## the aqueous half-reaction [MoCl3(OH)2(H2O)]⁻ + H⁺ + e⁻ ⇌ [MoCl3(OH)(H2O)2]⁻
LC-ωPBE-D3(BJ)/SMD//B3LYP-D4 with no outer waters results
remark: the same calculation in ωB97M-V/SMD missed its lab check; the method's mean absolute error on like measurements is 0.44 V
standard potential E° vs. SHE: 0.12 V

## α-cristobalite SiO2(101) with 4.9 single silanols per nm², after adsorbing 3.7 HF per nm², removal of one surface atom as H2O(g), 1.63 nm² cell
HSE06//r2SCAN+rVV10 results
remark: not checked against measurements; an upper bound
ΔE_removal at the most favorable site found, with any ligands drawn from the surface: 0.62 eV

## amorphous-phase AlOF, reaction Al(NMe2)2* + F* + HNMe2(g) → Al(NMe2)3* + HF(g) at a top Al atom (originally bonded to 4 F and 2 O), with surface reconstruction, 1.39 nm² surface cell
ωB97M-V//r2SCAN+rVV10 results
remark: not checked against measurements; a state may be metastable; one site of one small amorphous model
ΔE of ligand uptake: 2.95 eV

## initially bare Si(100), with buckled dimers (p(2×2)), then modified (added Cl: 8.5 per nm²), recoil ejection of SiCl3 from the surface, kick along the outward normal to the group SiCl3 as a whole, which has 1 Si-Si bond to the surface and whose Si lies 1.35 Å below the highest atom, 1.18 nm² cell at 0 K
r2SCAN molecular dynamics results
remark: not checked against measurements
outward translational energy of desorbed SiCl3 (estimated, 3.564 eV recoil): 0.09 eV
outward translational energy of desorbed SiCl3 (estimated, 3.76 eV recoil): 0.09 eV
outward translational energy of desorbed SiCl3 (estimated, 3.967 eV recoil): 0.23 eV

## gas-phase reaction CHF3 → CHF2 + F
optB88-vdW//PBE0-D3(BJ) results
remark: not checked against measurements
reaction enthalpy ΔrH at T = 298 K: 528.3 kJ mol⁻¹

## β-Si3N4, Al–H complex (Al_Si–H_i), charge 0, atom: Al with 4 N at 1.80 to 1.92 Å, part of the defect
PBEsol ΔSCF on r2SCAN geometries results
remark: such values missed their lab check, which had only other elements
Al 2p core-level shift with respect to Al_Si in the -1 charge state: 0.90 eV

## La3Pt4Zn4 intermetallic (space group Immm), r²SCAN geometry, a < b < c setting
r2SCAN + Boltzmann transport with a constant relaxation time results
remark: this method missed its lab check on Hall coefficients for a constant mean free path; the mean Hall coefficient's sign depends on the scattering that is assumed; so anisotropic that a polycrystal's value can lie far from the mean
weak-field ordinary Hall coefficient at 295 K with the magnetic field along the a axis: 5.48 ×10⁻¹⁰ m³/C
295 K ordinary Hall coeff. (low field, B along b, − for electrons, + for holes): -0.509 ×10⁻¹⁰ m³/C
RH (ordinary, B → 0, B ∥ c, T = 295 K, negative if electron-like): -0.388 ×10⁻¹⁰ m³/C
ordinary ⟨RH⟩ (295 K, B → 0, orientation average): 1.53 ×10⁻¹⁰ m³/C

## reaction Ru(acac)2(CO)2(g) → Ru(s) + 3 C2H2(g) + 6 CO(g) + 4 H2(g), acac: acetylacetonate
optB88-vdW//rev-vdW-DF2 results
remark: this method missed its lab check, putting depositions too far uphill
reaction energy from total electronic energies: 15.30 eV
Gibbs free energy change at 200 °C for gaseous reactants and products each at 1 bar: 5.28 eV
Gibbs free energy change at 300 °C for gaseous reactants and products each at 1 bar: 3.51 eV
Gibbs free energy change at 400 °C for gaseous reactants and products each at 1 bar: 1.75 eV